First-principles data

* interstitial In near the interface of amorphous HfO2 on amorphous InGaZn4O7, 2.7 Å into the amorphous HfO2 from interface 1, bonded to 5 O at charge +3, bonded to 2 Hf + 3 O at charge +1: HSE06 hybrid DFT (remark: one site in one model) net magnetic moment (spin only) in charge state +3 0.00 Bohr magnetons, length of the shortest bond formed by the In atom, with O, charge state +3 2.028 angstrom, net atomic charge on the In atom from IAO population analysis, charge state +3 1.12 e
* O vacancy near the SiO2/polar-Al0.25Ga0.75N interfaces, interface 1, a-SiO2 on the metal face of Al0.25Ga0.75N(0001), 2.6 Å into the SiO2, site coordinated by 2 Si: HSE06 hybrid DFT (remark: one site in one model) net magnetic moment (spin only) in charge state +2 0.00 Bohr magnetons, R_min(Si-Si) across the vacancy (charge +2) 3.98 angstrom
* Ta_W defect in freestanding single-layer 2H-WS2 at +2% biaxial strain: HSE06 hybrid DFT (remark: such sites, shapes and spins missed their lab check) net spin polarization N_↑ − N_↓ in the -1 charge state 0.0 Bohr magnetons, shortest Ta–S bond length, charge state -1 2.45 angstrom, q_Bader(Ta), charge state -1 1.88 e
* vanadium on Sn's site in free-standing monolayer 1T-SnS2: HSE06 hybrid DFT (remark: such sites, shapes and spins missed their lab check) net spin polarization N_↑ − N_↓ in the +2 charge state 1 Bohr magnetons, shortest V–S bond length, charge state +2 2.24 angstrom, q_Bader(V), charge state +2 1.67 e, net spin polarization N_↑ − N_↓ in the +1 charge state 2 Bohr magnetons, shortest V–S bond length, charge state +1 2.39 angstrom, q_Bader(V), charge state +1 1.56 e
* an O vacancy near the interface of amorphous La2O3 on amorphous HfO2, 5.7 Å into the amorphous La2O3 from interface 1, at a site bonded to 4 La: HSE06 hybrid DFT (remark: one site in one model) net magnetic moment (spin only) in charge state 0 0.00 Bohr magnetons, R_min(La-La) across the vacancy (charge 0) 3.67 angstrom, max. Hirshfeld spin per atom (La, q = 0) -0.13 Bohr magnetons
* Si on Hf's site near the interface of HfO2/SiO2 on Si(001), d = 0.2 Å into a-SiO2 from the second SiO2–HfO2 interface (#3), 6 O nearest neighbours: HSE06 hybrid DFT (remark: one site in one model) net magnetic moment (spin only) in charge state 0 0.00 Bohr magnetons, length of the shortest bond formed by the Si atom, with O, charge state 0 1.619 angstrom, net atomic charge on the Si atom from IAO population analysis, charge state 0 1.80 e
* titanium in place of silicon close to where SiO2 meets the polar surfaces of the 4H polytype of SiC, 1.3 Å from the SiO2/4H-SiC(000-1) interface (C face, interface 2), on the SiC side, site bonded to 4 C: HSE06 hybrid DFT (remark: one site in one model) net magnetic moment (spin only) in charge state +2 0.00 Bohr magnetons, length of the shortest bond formed by the Ti atom, with C, charge state +2 1.983 angstrom, net atomic charge on the Ti atom from IAO population analysis, charge state +2 1.25 e
* Ga on Si's site near the interface of Si3N4 on the polar faces of Al0.25Ga0.75N, 1.9 Å into the amorphous Si3N4 from interface 1, the metal face, (0001), of Al0.25Ga0.75N against Si3N4, at a site bonded to 4 N: HSE06 hybrid DFT (remark: one site in one model; the defect moves or rebonds away from this site) net magnetic moment (spin only) in charge state +1 0.00 Bohr magnetons, length of the shortest bond formed by the Ga atom, with H, charge state +1 1.862 angstrom, net atomic charge on the Ga atom from IAO population analysis, charge state +1 0.83 e